Task: estimate the optB88-vdW//rev-vdW-DF2 result for the reaction N2H4* → 2 NH2* on Rh(111) precovered with 11.9 F per nm² (1.01 nm² cell) (remark: the same calculation in rev-vdW-DF2 missed its lab check on clean surfaces' barriers; any barrier to entering the layer is left out).
Answer: transition-state energy referenced to the vapor-phase reactant -1.08 eV

Task: estimate the r2SCAN+rVV10//rev-vdW-DF2 result for SiH4(ad) → SiH3(ad) + H(ad) on NiSi(111) (Ni/Si-terminated) with dmap precoverage 1.9 nm⁻² (1.54 nm² cell, dmap: 1-dimethylamino-2-propoxide) (remark: the same calculation in rev-vdW-DF2 missed its lab check on clean surfaces' barriers; the layer has a lower arrangement that the search missed).
Answer: transition-state energy referenced to the vapor-phase reactant -0.07 eV

Task: estimate the RPBE//rev-vdW-DF2 result for the reaction Ru(PhEt)(chd)* → Ru(chd)* + PhEt* on Ru(0001) precovered with 3.8 NH per nm² (1.59 nm² cell, PhEt: ethylbenzene, chd: 1,3-cyclohexadiene) (remark: any barrier to entering the layer is left out).
Answer: transition-state energy referenced to the vapor-phase reactant 2.42 eV

Q: What does optB88-vdW//rev-vdW-DF2 give for the reaction MoOF4* → MoF4* + O* on Mo(110) precovered with 7.1 CH3 per nm² (1.12 nm² cell) (remark: the same calculation in rev-vdW-DF2 missed its lab check on clean surfaces' barriers; the layer rearranges into a higher form than its reference, and a lower one may exist; any barrier to entering the layer is left out)?
A: The transition-state energy referenced to the vapor-phase reactant is -1.56 eV.

Task: estimate the RPBE//rev-vdW-DF2 result for the SiHCl3* → SiHCl2* + Cl* step on Si-terminated NbSi2(10-12) at a N(CH3)2 precoverage of 3.9 nm⁻² (simulation cell of 1.53 nm² in the surface plane) (remark: the barrier may be too low, as DFT didn't follow the whole path).
Answer: transition-state energy referenced to the vapor-phase reactant 2.27 eV

Q: What does r2SCAN+rVV10//rev-vdW-DF2 give for SiH3Cl* dissociation to SiH2Cl* and H* on CH3-precovered (10.3 nm⁻²), Si-terminated C54-TiSi2(111) (simulation cell of 1.36 nm² in the surface plane) (remark: the same calculation in rev-vdW-DF2 missed its lab check on clean surfaces' barriers; the layer has a lower arrangement that the search missed; the surface itself rearranges; counts from the reactant's rearranged layer; the top may be too high, as its layer is in a higher form than the reactant's; may include a further rebuilding of the surface; the barrier may be too low, as DFT didn't follow the whole path)?
A: The transition-state energy referenced to the vapor-phase reactant is 1.67 eV.

Q: What does rev-vdW-DF2 give for the reaction Si3H8* → SiH3SiHSiH3* + H* on Si-terminated Mo3Si(110) precovered with 3.7 PF3 per nm² (1.35 nm² cell) (remark: this method missed its lab check on clean surfaces' barriers; the barrier may be too high, as the path starts above the reactants' lowest state; the layer rearranges into a higher form than its reference, and a lower one may exist)?
A: The transition-state energy referenced to the vapor-phase reactant is -0.57 eV and the transition-state destabilization relative to the clean surface, both energies referenced to the gas (positive = less stable) is 1.16 eV.

Task: estimate the r2SCAN+rVV10//rev-vdW-DF2 result for H abstraction from adsorbed BH2OC(CF3)(CHC(CF3)(O)), giving BHOC(CF3)(CHC(CF3)(O))* + H*, on Ir(100) (remark: the same calculation in rev-vdW-DF2 missed its lab check).
Answer: transition-state energy referenced to the vapor-phase reactant -2.46 eV

Task: estimate the rev-vdW-DF2 result for the reaction SiH2I2* → SiHI2* + H* on Si-terminated TaSi2(10-12) precovered with 6.5 I per nm² (1.53 nm² cell) (remark: this method missed its lab check on clean surfaces' barriers; the barrier may be far too high, as the path may not begin at the reactant's lowest pose; the surface itself rearranges; the search may have missed a lower arrangement of the layer; a lower path, on which other bonds change too, may exist; any barrier to entering the layer is left out).
Answer: transition-state energy referenced to the vapor-phase reactant 1.77 eV